K (space group Im-3m), -2% biaxial strain in the (001) plane
functional: HISS
calculated band gap: 0.00 eV
experiment: unstrained K (bcc, Im-3m): band gap 0 eV (a metal, no gap)

InGaAl2N4 (space group R3m), -2.4% biaxial strain in the (0001) plane
functional: HSE06
calculated smallest direct gap: 2.062 eV

Mg2Cd2TeS3 (space group Pm)
functional: PBEsol
remark: doubtful: it relaxed to a cell whose proportions differ from the given one's by over 8%
hole mass (harmonic mean over directions): 0.388 m_e
shear modulus (Hill average): 12.39 GPa
Young's modulus (Hill average): 32.70 GPa
highest zone-centre vibration of the computed cell: 366.0 cm⁻¹
energy of mixing from MgCdTe2 and MgCdS2 in the Pm structure: -17.03 meV/atom
Poisson's ratio (Hill average): 0.320

Al4BNSb4 (space group R3m)
functional: r2SCAN
density: 4.476 g/cm³
mean distance to the nearest neighbour: 2.335 Å
lattice constant a: 3.996 Å
lattice constant c: 49.89 Å
mean distance from the Sb site to its first shell of neighbours: 2.534 Å

Ba2AlAsO6 (space group Fm-3m)
functional: r2SCAN
remark: without LO-TO splitting
highest zone-center phonon: 670 cm⁻¹

NbOIBr (space group P1)
functional: rVV10
shear modulus (Hill average): 20.11 GPa
Young's modulus (Hill average): 49.66 GPa
highest zone-centre vibration of the computed cell: 420.8 cm⁻¹
energy of mixing from NbOBr2 and NbOI2 in the C2 structure: 5.721 meV/atom
Poisson's ratio (Hill average): 0.234

Cs2CuCl (space group Cmcm)
functional: AM05
remark: doubtful: it includes the strain energy of another functional's geometry
formation energy: -0.73 eV per atom

BiInTe3 (space group P21/m)
functional: PBEsol
mean distance from the In site to its 6 nearest neighbours: 3.090 Å

NaSrSb (space group F-43m)
functional: rMGGAC
electron effective mass: 0.64 electron masses

In4AlPAs4 (space group Imm2)
functional: PET-OMat-S (machine-learned potential)
bulk modulus: 54 GPa

Mg2CdZnSe4 (space group Amm2)
functional: RS-DDH
calculated smallest direct gap: 2.858 eV

Rh5InAl4 (space group P4/mmm)
functional: HSE06
remark: without LO-TO splitting
highest zone-center phonon: 414 cm⁻¹